DFT results

When the band of the bend of OH bonded to Si (one mode per cell) at the reacting site after the step O-SiMe3* + GaMe3 → O-GaMe2* + SiMe4 (earlier: SiMe3(NMe2) binds at O-H and loses NMe2 as HNMe2) on α-cristobalite SiO2(101) surface with 4.9 single silanol groups per nm² (1.6 nm² per periodic cell) is calculated with rev-vdW-DF2 (remark: such values missed their lab check in r2SCAN+rVV10; the product may have lower forms), the harmonic wavenumber is 1019 cm-1. We ran DFT-r2SCAN on Mg on Al's site next to interstitial H in theta-Al2O3 (C2/m) (charge 0, C1 symmetry, local vibrational mode: the 2nd highest of 2, a bend or wag of H across its bond to O) and found that its harmonic wavenumber is 1236 cm-1 and its harmonic LVM frequency with one ¹⁶O located 0.99 Å from the defect H replaced by ¹⁸O is 1234 cm-1. When the band of the antisymmetric deformation of CH3 bonded to Si (2 modes per cell) at the reacting site after the step SiHMe3 → SiMe3* + H* on bare Mo(110) (1.1 nm² cell) is calculated with DFT-PBEsol (remark: such values missed their lab check in r2SCAN+rVV10; the product may have lower forms), the intensity-weighted average harmonic wavenumber is 1373 cm-1. When the band of the bend of OH bonded to two Hf (the 2nd highest in wavenumber of 4 such; 2 modes per cell) at the reacting site before the step O-H* + (O)2HfCl2* → (O)3HfCl* + HCl (earlier: HfCl4 binds at O-H and loses Cl as HCl, then the grafted group loses Cl as HCl to another O-H; one surface proton had also moved) on hydroxylated monoclinic HfO2(001), with 7.6 bridging OH per nm² (1.1 nm² cell) is calculated with rev-vdW-DF2 (remark: such values missed their lab check in r2SCAN+rVV10), the intensity-weighted average harmonic wavenumber is 794 cm-1. We ran rev-vdW-DF2 on the band of the Ge-B stretch of BH2 bonded to Ge and Si (mixed with the twist of BH2 bonded to Ge and Si; one mode per cell) at the reacting site after the step BH3(g) + H* → BH2* + H2(g) (at a surface Ge atom next to Si) on H-terminated Si(001)-(2×1) (2.4 nm² per periodic cell) (remark: the product may have lower forms) and found that its harmonic wavenumber is 609 cm-1. We ran r2SCAN+rVV10 on the band of the bend of CH bonded to two C and Ru (mixed with the bend of CH bonded to two C; the 3rd highest in wavenumber of 6 such; 2 modes per cell) at the reacting site before the step C5H5* + H* → CpH (earlier: CpH dissociates at a bond to H) on bare Ru(0001) (1.0 nm² cell) (remark: such values missed their lab check in r2SCAN+rVV10) and found that its intensity-weighted average harmonic wavenumber is 1051 cm-1 and its harmonic frequency with H replaced by D is 785 cm-1. We ran DFT-r2SCAN on the carbon-vacancy pair (C_P–V_P) in zincblende InP (F-43m) (charge +2, Cs symmetry, local vibrational mode: the 3rd highest of 3, mainly a stretch of In-C) and found that its harmonic wavenumber is 472 cm-1, its harmonic vibrational frequency (64-site supercell, single k-point) is 469 cm-1 and its harmonic vibrational wavenumber after ¹²C → ¹³C isotopic substitution of the defect's C is 455 cm-1. When the band of the bend of OH bonded to Si (7 modes per cell) at the reacting site before the step O-H* + Hf(NMe2)4 → O-Hf(NMe2)3* + HNMe2 on 4H-SiC(0001), with one OH on each top Si atom (1.0 nm² cell) is calculated with DFT-PBEsol (remark: an idealized termination), the intensity-weighted average harmonic wavenumber is 1032 cm-1. We ran DFT-r2SCAN on Mn on Ga's site next to Si on Ga's site in wurtzite GaN (P63mc) (charge 0, Cs symmetry, local vibrational mode: the 4th highest of 8, mainly a stretch of N-Si) (remark: may lie within the host's longitudinal optical band) and found that its harmonic wavenumber is 758 cm-1 and its harmonic vibrational frequency with silicon-30 substituted for the defect's silicon-28 atom is 755 cm-1. We ran DFT-PBEsol on the band of the Si-N stretch of NH2 bonded to Si (3 modes per cell) at the reacting site before the step N-H* + Mo(NtBu)2(NMe2)2 → N-Mo(NtBu)2(NMe2)* + HNMe2 on β-Si3N4(0001) with 6.0 NH2/nm² and 6.0 NH/nm² (1.5 nm² per periodic cell) (remark: such values missed their lab check in r2SCAN+rVV10) and found that its intensity-weighted average harmonic wavenumber is 827 cm-1. We ran r2SCAN+rVV10 on the band of the bend of CH bonded to two C and Ru (the 5th highest in wavenumber of 6 such; 2 modes per cell) at the reacting site after the step RuCp2 → Ru(C5H5)* + C5H5* on bare W(110) (1.1 nm² cell) (remark: such values missed their lab check in r2SCAN+rVV10; the product may have lower forms) and found that its intensity-weighted average harmonic wavenumber is 884 cm-1 and its harmonic frequency with H replaced by D is 708 cm-1. When As on Ga's site next to S on As's site in zinc-blende GaAs (F-43m) (charge +1, C3v symmetry, local vibrational mode: the only one, 2-fold degenerate) is calculated with DFT-r2SCAN, the harmonic wavenumber is 319 cm-1, the harmonic vibrational frequency (64-site supercell, single k-point) is 314 cm-1 and the harmonic LVM frequency with the defect's S as S-34 instead of S-32 is 312 cm-1. When the band of the bend of IrH bonded to 9 Ir (2 modes per cell) at the reacting site before the step Cl* + H* → HCl (earlier: HCl dissociates at a bond to H) on clean Ir(111) (1.0 nm² per periodic cell) is calculated with rev-vdW-DF2 (remark: such values missed their lab check in r2SCAN+rVV10), the intensity-weighted average harmonic wavenumber is 426 cm-1. When the band of the N-C stretch of CH2 bonded to C and N (mixed with the N-C stretch of CH3 bonded to N; the higher in wavenumber of 2 such; one mode per cell) at the reacting site after the step Ge-H* + Hf(NEtMe)4 → Ge-NEtMe* + HfH(NEtMe)3 on Ge(100)-(2×1):H with one H bonded to each Ge of every dimer (1.3 nm² per periodic cell) is calculated with r2SCAN+rVV10 (remark: the product may have lower forms), the harmonic wavenumber is 1178 cm-1. We ran rev-vdW-DF2 on the band of the symmetric Mo-O stretch of O bonded to Mo (one mode per cell) at the reacting site after the step N-H* + MoO2Cl2 → N-MoO2Cl* + HCl on TiN(111) slab with a full monolayer of NH at the lattice sites of the next N layer (0.9 nm² per periodic cell) (remark: such values missed their lab check in r2SCAN+rVV10; an idealized termination; the product may have lower forms) and found that its harmonic wavenumber is 929 cm-1.